Calculated properties

Within r2SCAN+rVV10, initially bare α-Al2O3(0001), after replacing 2.9 O per nm² by 2 Cl each (1.37 nm² cell) (remark: a rebuilt layer, which a real surface needn't reach) is found to have a mean length of the intact back bonds to O before the modification (surface Al bonded to 1 Cl of the added atoms) of 1.765 Å and a mean length of the intact back bonds to O after the modification (surface Al bonded to 1 Cl of the added atoms) of 1.798 Å.